Computed values

MACE-MPA-0 (machine-learned potential) gives PtNi3O6 [R3] a shear modulus (Hill average) of 62.28 GPa, a Young's modulus (Hill average) of 163.6 GPa, an elastic constant C11 of 232.1 GPa, an elastic constant C12 of 107.2 GPa, an elastic constant C13 of 106.0 GPa and an elastic constant C33 of 214.5 GPa.